Ni5AlAs [P4/mmm, tetragonal] | r2SCAN meta-GGA | density of states within about 0.4 eV of the Fermi energy 0.363 states/eV per atom
SrPbSe2 [P4/mmm, tetragonal] | PET-MAD-S 1.6 (machine-learned potential) | formation enthalpy -1.55 eV atom⁻¹
Si2OSe3 [C2/m, monoclinic] | BEEF-vdW | conduction-band effective mass 0.89 m₀
(0001) RuRh surface [P-3m1, trigonal], t_film = 17.1 Å | DFT (PBEsol) | density of states within about 0.2 eV of the Fermi energy 1.038 states/eV per atom
(10-11) Zr2N2Se surface [P63/mmc, hexagonal], t_film = 6.1 Å | DFT (PBEsol) | γ_surf 1.60 J m-2
ScTa2Al4 [I4/mmm, tetragonal], Hf substituting for Ta, substitution level 1/8 | r2SCAN meta-GGA | substitution energy 0.19 eV
CsScS2 [R3m], (11-20) surface, 13.4 Å film | HISS | calculated band gap 3.32 eV
TaNbO5 [Cm, monoclinic] | HLE17 | directionally averaged hole effective mass (harmonic mean) 1.412 m₀